PdSeO3, H_O defect (3-fold site) in a sheet, site fraction 1/18 / vdW-DF-C09 (remark: doubtful) / work function 4.91 eV
SrPdNiGa5 (0 1 0) surface (space group Imm2), 14.2-Å-thick slab / LDA (remark: doubtful: it includes the strain energy of another functional's geometry) / surface energy 1.32 J/m²
NbRh (space group P4/mmm), In_Nb defect, doped with 25% indium / PBEsol / density of states within about 0.4 eV of the Fermi level 0.788 states/eV per atom
CsCuF3 (space group I4/mcm) / BEEF-vdW / density of states within about 0.2 eV of the Fermi level 0.204 states/eV per atom
NbMoS4 (space group Pmmn), 2D sheet, 1L / r2SCAN+D3(BJ) / mean distance to the nearest neighbour 2.421 Å / height between the outermost atoms 3.111 Å / lattice constant a 3.268 Å / lattice constant b 5.663 Å
half-Heusler VRuSb (space group F-43m), (110) surface, 8.4 Å film / MVS / ionization energy 4.44 eV
EuGa4 (1 0 0) surface (space group I4/mmm), 4.3-Å-thick slab / PBEsol / work function 4.21 eV
ilmenite ZnSnO3, Ag_Sn defect, site fraction 1/8 / BEEF-vdW / net spin moment of the cell 0.999 μB / largest spin moment on one atom 0.309 μB
Hf2V3Co (space group R-3m), neutral Vac_Hf defect, 24-atom host supercell / r2SCAN / mean outward shift of the defect site's first shell of neighbours 0.005 Å / largest shift of a host atom 0.068 Å
TiTaW4 (space group Cmmm), V substituting for Ti, 1 in 6 / r2SCAN / lattice constant a 4.483 Å / lattice constant b 9.621 Å / lattice constant c 4.484 Å / mean distance from the doped site to its 8 nearest neighbours 2.757 Å / change in volume per atom -0.504 %
Mg3ZnGe2O8 (space group R-3m), Sb_Ge defect, site fraction 1/4 / LDA (remark: doubtful: it includes the strain energy of another functional's geometry) / substitution energy 2.67 eV
ZrTiN (space group Pmmn), Hf_Zr defect, doped with 25% hafnium / rVV10 / density of states within about 0.4 eV of the Fermi level 0.700 states/eV per atom
PtCuGa4 (1 0 1) surface (space group P4/mmm), 10.1-Å-thick slab / r2SCAN+SOC / work function 4.31 eV
Mg2CdSc3Ta3 (space group Fmm2) / PET-OMat-S (machine-learned potential) / formation energy 0.07 eV per atom
TlSnCl3 (space group R3c), Ga_Sn defect, site fraction 1/6 / HSE06 (remark: doubtful) / net spin moment of the cell 0.500 μB / largest spin moment on one atom 0.211 μB
Co5InAl4 (1 0 1) surface (space group P4/mmm), 11.1-Å-thick slab / r2SCAN (remark: doubtful) / work function 3.97 eV
Rb2MgClBr3 (space group Immm) / HSE06 / lattice constant a 5.033 Å / lattice constant b 5.343 Å / lattice constant c 17.20 Å / density 3.378 g/cm³ / mean distance to the nearest neighbour 2.862 Å / mean distance from Cl to its 2 nearest neighbours 2.517 Å
Y4AuGaO (space group P2_1/m) / GAM / density of states within about 0.4 eV of the Fermi level 0.530 states/eV per atom
Zr2S3Se (space group Pmn2_1), 2D sheet, 2-layer / r2SCAN / theoretical band gap 1.09 eV
InAu2Bi (space group Pmma) / PET-OMat-S (machine-learned potential) / volume 25.1 Å³ per atom
Rh7In3 (1 0 0) surface (space group C2/m), 13.7-Å-thick slab / r2SCAN / mean distance to the nearest neighbour 2.689 Å / distance between the film's outermost nuclei 12.45 Å / shortest distance between two atoms 2.610 Å
Ba2Cu3O5 (space group Cmmm), neutral V_O defect (site 3 of 3), 50-atom supercell, elemental reference states / rMS-RPBEl (remark: doubtful: it includes the strain energy of another functional's geometry) / formation energy 2.06 eV
BSF (space group Amm2), Se_S defect, site fraction 1/8 / r2SCAN+D3(BJ) / lattice constant a 2.999 Å / lattice constant b 6.408 Å / lattice constant c 5.485 Å / mean distance from the doped site to its 2 nearest neighbours 1.949 Å / change in volume per atom 1.824 %
NbTe2, Fe substituting for Nb in a sheet, 1 in 12 / HISS (remark: doubtful: the cells may be in different spin or electronic states, so their differences needn't come from the stated change) / theoretical widest gap near the Fermi level 0.513 eV / theoretical gap between filled and empty levels 0.513 eV / net spin moment of the cell 9 μB